Simulation summary

1. aqueous transformation of the reactants HF and In(OH)<sub>2</sub>(NHInF(OH)(H<sub>2</sub>O))(H<sub>2</sub>O) into the products In(OH)<sub>2</sub>(NH<sub>2</sub>)(H<sub>2</sub>O) and InF<sub>2</sub>(OH)(H<sub>2</sub>O), undissociated molecules at 1 mol/L in pure water, no explicit solvent: LC-ωPBE-D3(BJ)/SMD//B3LYP-D4 (remark: checked against only a few measurements; the continuum hydrates HF too weakly) ΔG<sub>rxn</sub> at 25 °C -29.0 kJ mol⁻¹
2. gas-phase reaction MgMe2 + H2O → MgMe(OH) + CH4: transition-state theory on CCSD(T)//PBE0-D3(BJ) (remark: not checked against measurements; the reactants first form a complex; the barrier from the reactants' complex may be much higher) common logarithm of the pseudo-unimolecular rate constant in s⁻¹ at 200 °C with the co-reactant at 100 Pa 7.0, common logarithm of the pseudo-unimolecular rate constant in s⁻¹ at 300 °C with the co-reactant at 100 Pa 6.4, common logarithm of the pseudo-unimolecular rate constant in s⁻¹ at 400 °C with the co-reactant at 100 Pa 6.1
3. 4H-SiC, Mo<sub>C</sub>, 4H polytype, hexagonal (h) C site, charge +2, Mo relaxed off the site, like an interstitial beside a vacancy, no free-carrier scattering, 1e20 defects/cm³: HSE06 (partly with r2SCAN force constants) + T-matrix and Boltzmann transport (remark: the same calculation in r2SCAN missed its lab check on dopants that give free carriers; from a small supercell, whose images affect the defect strongly) ⟨τ<sub>ph</sub>-def⁻¹⟩ at 2 THz (mass difference only) 0.78 ns⁻¹, ⟨τ<sub>ph</sub>-def⁻¹⟩ at 3 THz (mass difference only) 5.5 ns⁻¹, ⟨τ<sub>ph</sub>-def⁻¹⟩ at 4 THz (mass difference only) 31 ns⁻¹, ⟨τ<sub>ph</sub>-def⁻¹⟩ at 6 THz (mass difference only) 360 ns⁻¹, ⟨τ<sub>ph</sub>-def⁻¹⟩ at 8 THz (mass difference only) 92 ns⁻¹, ⟨τ<sub>ph</sub>-def⁻¹⟩ at 12 THz (mass difference only) 70 ns⁻¹
4. CN adsorbed on the (010) surface of ScSi with mixed Sc/Si termination (lattice parameters c < a < b): rev-vdW-DF2 (remark: the program warned about an electronic state) net Bader charge of the adsorbate -0.88 e, adsorbate-induced work function change, one adsorbate per 1.16 nm² 0.57 eV, largest harmonic frequency of the adsorbed species 1993 1/cm
5. (O<sub>2</sub>)_S defect in isolated 1L 1T-SnS<sub>2</sub>: HSE06 equilibrium charge state at midgap 0.00 e, stable charge state, max. 2 e, minimum stable charge state 0.00 e
6. Ti(N(CH3)2)Cl adsorbed on N/Ti-terminated TiN(100): rev-vdW-DF2 nearest-neighbour Ti_ads–N_surf distance 1.88 angstrom, shortest Ti(adsorbate)–Ti(surface) bond length 2.86 angstrom, nearest-neighbour N_ads–Ti_surf distance 2.30 angstrom, nearest-neighbour Cl_ads–Ti_surf distance 2.70 angstrom, intramolecular Ti–N bond length of the adsorbed species 2.05 angstrom, intramolecular C–N bond length of the adsorbed species 1.47 angstrom
7. HCl-induced Ti–N bond rupture in the oxidized titanium nitride surface model Ti(OH)<sub>3</sub>-NHTi(OH)<sub>3</sub> under aqueous conditions, 3 further explicit waters, etchant at 1 mol/L, its parts already together, a path on which the metal first binds the new group: LC-ωPBE-D3(BJ)/SMD//B3LYP-D4 (remark: this method missed its lab check; the metal has fewer neighbors than in many solids, so may react far more easily than its film; the metal may hold too few waters; ωB97M-V's barriers on metals are below measured ones; forms with a further bridge, which can be much lower, were left out) Gibbs energy of activation at 25 °C taken as the largest increase from the reactants or any preceding minimum 32.6 kJ mol⁻¹, log10 of the per-bond transition state theory rate in s⁻¹ at 25 °C with 1 M preformed etchant complex 7.1
8. the gas-phase protolysis ZrF4 + HI → ZrF3I + HF: CCSD(T)//ωB97X-D3(BJ) (remark: the same calculation in ωB97M-V missed its lab check on transition metals' reaction enthalpies) H(products) − H(reactants) at 298 K 35.0 kJ mol⁻¹
9. amorphous HfO<sub>2</sub> with 6.7 OH/nm², tetrakis(dimethylamido)hafnium adsorbed on a full inhibitor layer of hexanethiol (bound by HexSH + OH* → C6H13S* + H2O; 4.2 per nm²), less one molecule per cell,, 1.19 nm² cell: transition-state theory on HSE06-D3(BJ)//r2SCAN+rVV10 (remark: not checked against measurements; one patch of a glass that a learned potential made; the reference layer relaxed to a lower form; with estimated vibrations) molecular desorption activation energy from the local Arrhenius slope at 250 °C 0.69 eV, base-10 logarithm of the rate constant for desorption of the intact molecule in s⁻¹ at 150 °C 10.8, base-10 logarithm of the rate constant for desorption of the intact molecule in s⁻¹ at 250 °C 12.4
10. scandium-doped Hf<sub>0.5</sub>Zr<sub>0.5</sub>O<sub>2</sub>, monoclinic P21/c polymorph, 18.8% cation-site substitution, 4.69% of O sites vacant as compensation, stress-free, one quasi-random Hf13Zr13Sc6O61 cell: HSE06 on r2SCAN+rVV10 geometries (remark: not checked against measurements; the polar phase is strongly distorted; a more distorted form of the stress-free polar phase is lower) energy relative to the polar orthorhombic Pca2_1 phase -62.5 meV per formula unit
11. peracetic acid-mediated oxidation of the Ge–H bond of Ge(SiH<sub>3</sub>)F<sub>2</sub>-H (a molecular model of SiGe) in water, 3 further explicit waters, etchant at 1 mol/L, multistep oxidation: ωB97M-V/C-PCM//B3LYP-D4 (remark: this method missed its lab check) G(reactant complex) − G(separated reactants) at 25 °C 28.1 kJ mol⁻¹, ΔG(INT) vs. separated reactants (adduct, 25 °C) 45.9 kJ mol⁻¹, G(product complex) − G(separated reactants) at 25 °C -367.9 kJ mol⁻¹
12. wurtzite AlN doped with 8.33% Nd on the cation sites, stress-free, one quasi-random Al44Nd4N48 cell: LDA (remark: the same calculation in r2SCAN+rVV10 missed its lab check) high-frequency relative permittivity ε<sub>∞</sub> perpendicular to c 4.95, electronic contribution-only relative permittivity ε<sub>∞</sub>,33, 3 ∥ c 5.10
13. gas-phase reaction B(nPr)Cl2 → BCl2 + nPr: a collision-limit estimate on r2SCAN-D4//PBE0-D3(BJ) (remark: not checked against measurements) common logarithm of an upper bound on the high-pressure-limit rate constant in s⁻¹ at 200 °C -23.7, common logarithm of an upper bound on the high-pressure-limit rate constant in s⁻¹ at 300 °C -16.1, common logarithm of an upper bound on the high-pressure-limit rate constant in s⁻¹ at 400 °C -10.7
14. reaction Rh(Cp)* + H* → Rh* + CpH* on Al/Rh-terminated RhAl(110): r2SCAN+rVV10//rev-vdW-DF2 (remark: the same calculation in rev-vdW-DF2 missed its lab check; the saddle has no imaginary mode on a rigid slab; the saddle is only one stage's, and another may be higher; DFT didn't follow the whole path) E<sub>a</sub> relative to separately adsorbed reactants 2.04 eV
15. O vacancy near the interface of Hf<sub>0.5</sub>Zr<sub>0.5</sub>O<sub>2</sub>/SiO<sub>2</sub> on Si(001), 1.8 Å into the amorphous Hf0.5Zr0.5O2 from interface 3, the second interface of SiO2 with Hf0.5Zr0.5O2, at a site bonded to 1 Hf + 1 Si, Fermi level at the VBM of Si, against O2 molecules: r2SCAN (remark: one site in one model; not checked against measurements) defect formation energy in charge state 0 5.53 eV
16. aqueous-phase Si–N bond rupture by the OH⁻ ion at a corner SiF-NH linkage (silicon nitride modelled as a Si<sub>4</sub>(NH)<sub>6</sub> cage with H on its other corners), 3 further explicit waters, etchant at 1 mol/L, associative path: ωB97M-V/SMD//B3LYP-D4 (remark: this method missed its lab check) electronic energy of the entrance-channel complex relative to the separated-reactant asymptote -41.2 kJ mol⁻¹, ΔE<sub>elec</sub> of TS1 (Si-O formation) vs. separated reactants -24.2 kJ mol⁻¹, ΔE<sub>el</sub> (separated reactants → INT1 adduct) -95.5 kJ mol⁻¹, electronic energy of TS2 (H transfer) relative to the separated reactants -68.7 kJ mol⁻¹, ΔE<sub>elec</sub> of INT2 (adduct) vs. separated reactants -84.1 kJ mol⁻¹, relative electronic energy of TS3 (Si-N scission, separated reactants set to zero) -77.7 kJ mol⁻¹